Computed values

Q: What does DFT-r2SCAN give for CoFeSi (Pnma, orthorhombic)?
A: The net magnetic moment μ is 1.14 μB per atom.

Task: estimate the DFT-r2SCAN result for Sr5Bi2Sb2 (Cmce).
Answer: net magnetic moment μ 0.00 μB per atom

Task: estimate the r2SCAN+rVV10 result for CuHg2BS4 (I-42m).
Answer: net magnetic moment μ 0.00 μB per atom

Q: What does DFT-r2SCAN give for GeVO4 (I41/amd, tetragonal) (remark: the magnetic order is undecided)?
A: The net magnetic moment μ is 0.17 μB per atom.

Task: estimate the DFT-r2SCAN result for Ca3MnN3 (Cmcm).
Answer: net magnetic moment μ 0.00 μB per atom

Q: What does DFT-HSE06 give for ZnBaCl4 (Pnna, orthorhombic)?
A: The net magnetic moment μ is 0.00 μB per atom.

Q: What does DFT-r2SCAN give for ZrSbO4 (P-1, triclinic)?
A: The net magnetic moment μ is 0.00 μB per atom.

Task: estimate the r2SCAN+U result for tetragonal Cu3YBa2O6.
Answer: net magnetic moment μ 0.00 μB per atom

Q: What does r2SCAN+rVV10 give for SnHgCuAgTe4 (I-4, tetragonal)?
A: The net magnetic moment μ is 0.00 μB per atom.

Q: What does OFR2 give for beta-diniobium nitride?
A: The net magnetic moment μ is 0.00 μB per atom.

Task: estimate the DFT-r2SCAN result for Ru2B3 (P63/mmc, hexagonal).
Answer: net magnetic moment μ 0.00 μB per atom

Q: What does DFT-r2SCAN give for Cu2MoO5 (C2/m)?
A: The net magnetic moment μ is 0.00 μB per atom.

Q: What does r2SCAN+rVV10 give for NaCl-type ZrSe?
A: The net magnetic moment μ is 0.00 μB per atom.

Task: estimate the DFT-r2SCAN result for RuCoSc (Cmcm, orthorhombic).
Answer: net magnetic moment μ 0.50 μB per atom

Task: estimate the DFT-r2SCAN result for Li4Sr2MgGe2N6 (C2/m).
Answer: net magnetic moment μ 0.00 μB per atom

Task: estimate the HSE06+D3 result for SrSHI (Pnma, orthorhombic).
Answer: net magnetic moment μ 0.00 μB per atom

Q: What does r2SCAN+rVV10 give for CaTi2O5 (Pbam)?
A: The net magnetic moment μ is 0.00 μB per atom.

Q: What does DFT-r2SCAN give for RuYCaSrO6 (Pc, monoclinic)?
A: The net magnetic moment μ is 0.00 μB per atom.

Task: estimate the DFT-HSE06 result for GaCa3N3 (P63/m, hexagonal).
Answer: net magnetic moment μ 0.00 μB per atom

Q: What does r2SCAN+rVV10 give for TiBi2O5 (Cmc21, orthorhombic)?
A: The net magnetic moment μ is 0.00 μB per atom.

Task: estimate the DFT-HSE06 result for CaLa2O4 (Cmce).
Answer: net magnetic moment μ 0.00 μB per atom

Q: What does DFT-r2SCAN give for GaHf3C2 (P63/mmc, hexagonal)?
A: The net magnetic moment μ is 0.00 μB per atom.

Task: estimate the rev-vdW-DF2 result for PdTeIBr (P-1, triclinic).
Answer: net magnetic moment μ 0.00 μB per atom

Task: estimate the DFT-HSE06 result for Ag3Te2 (P-421m, tetragonal).
Answer: net magnetic moment μ 0.00 μB per atom